tetragonal ZrGeSb (P4/nmm) was studied in DFT-PBEsol, where its average linear CTE at 300 K from full quasi-harmonic PBEsol calculations equals 10.8 ppm/°C and its proportion of the expansion from γ > 0 modes offset by γ < 0 modes at 300 K in PBEsol equals 0.0 %.
Tm2Ir9B6 (P6/mmm) was studied in r2SCAN, Reuss's bound at 300 K, where its r2SCAN Reuss-averaged bulk modulus at 300 K equals 250.8 GPa.
Within DFT-r2SCAN, orthorhombic AgTiO(AsO₄) (Pna2₁) is found to have a volume of 13.7 Å³/atom.
Within DFT-r2SCAN, In2SbTe (R-3m) is found to have a net spin moment of 0.00 μB per atom.